- Cr₄O₂SeS [#6]: r2SCAN average net Bader charge per Cr atom 1.28 e, average net Bader charge per O atom -1.34 e, average net Bader charge per Se atom -1.16 e, average net Bader charge per S atom -1.28 e